DFT results

PbSbO2I in I4mm by rev-vdW-DF2 => formation energy per atom -1.14 eV atom⁻¹
CaRuSiH in P4/nmm by r²SCAN+rVV10 => mass density 4.36 g/cm³, formation energy with respect to competing phases 116 meV atom⁻¹, cohesive energy per atom 4.64 eV atom⁻¹, electronic density of states at the Fermi level N(EF) 0.30 per eV per atom
SiH3(NiPr2), 100 °C by B3LYP-D3(BJ) => reaction energy on oxide -0.71 eV
AcTe in Pm-3m by PBE => magnetization M 0.15 μ_B/atom
Ge2Th(10-10) surface in P6/mmm by r²SCAN+rVV10 => γ_surf 0.78 J m⁻²
Ac2AgAu(211) surface in Fm-3m by PBE => work function 2.84 eV
GaSb, doped with 10^18.33 cm⁻³ Be, grown at 500 °C with anion share 0.8 by VASP (PBEsol) => log₁₀ of the free-hole density nh in cm⁻³ 18.82, log10 of the compensating charge concentration in cm⁻³ 12.34, log₁₀ solid solubility (cm⁻³) 20.32, chemical potential excess over saturation -0.608 eV
NaLiPtGa in F-43m by r²SCAN+rVV10 => magnetization M 0.00 μ_B/atom
Al2LaO6Y in Imm2 by r²SCAN => mass density 5.94 g/cm³, cohesive energy per atom 6.83 eV atom⁻¹
F/Si3/CN under 2% tensile strain at a hole density of 2×10¹³ cm⁻² by r²SCAN => bandgap Stark shift 7 meV, gate bias (VG) -3.80 V, capacitance equivalent thickness 1.79 nm
CaGe in Pnma, (210) surface by r²SCAN => kinetic barrier to dissociative adsorption of NH3 gas with the r2SCAN meta-GGA 0.18 eV, r²SCAN barrier height ΔE‡ for dissociating adsorbed NH3 1.07 eV, energy of the NH3 dissociation transition state with the r2SCAN functional 0.18 eV, non-dissociative NH3 adsorption energy with the r2SCAN functional -0.89 eV, final-state energy for NH3 dissociation onto adjacent sites (r2SCAN) -0.76 eV
Tl2CdCl4 in P21 by r²SCAN+rVV10 => formation energy per atom -1.26 eV atom⁻¹
GaMg4PtRh3 in Amm2 by r²SCAN => mass density 8.14 g/cm³, formation energy with respect to competing phases 27 meV atom⁻¹, cohesive energy per atom 4.18 eV atom⁻¹, electronic density of states at the Fermi level N(EF) 0.28 per eV per atom
Ac3Au2Si2 in C2/m by r²SCAN => magnetization M 0.00 μ_B/atom
Li3CaMnN3 in R-3 by r²SCAN => mean atomic volume 10.8 Å^3/atom
Cs3GaI4 in R3m, no spin by r²SCAN+rVV10 => calculated bandgap 3.13 eV
AsEuFZn in R-3m by r²SCAN => calculated minimum direct band gap 0.38 eV
Bi2CdO4 in R-3m by HSE06+D3 => calculated bandgap 3.09 eV
H3C–Si–Si–F dimer with O inserted into the dimer bond (−2% applied strain) by r²SCAN ΔSCF with a full core hole => Si 2p binding energy shift of the right atom 1.79 eV
Ru: the Ru(0001) surface with 1 C and 3 O added, structure b85374 by r²SCAN => energy relative to the starting structure -0.74 eV
LaFe2Ge2 in I4/mmm by r²SCAN => magnetization M 1.09 μ_B/atom
Ca2NbNdO6 in R3 by r²SCAN (remark: 4f levels left out) => calculated bandgap 4.40 eV
CsH2O4V in Fdd2 by r²SCAN => calculated minimum direct band gap 4.12 eV
PTi(10-10) surface in P6_3/mmc by PET-MAD (on structures that it relaxed, not DFT) => dissociative adsorption barrier of gas-phase H2 (MLIP, on MLIP-relaxed structures) 0.53 eV, MLIP activation barrier Ea for dissociation of adsorbed H2 at MLIP-optimized geometries 0.67 eV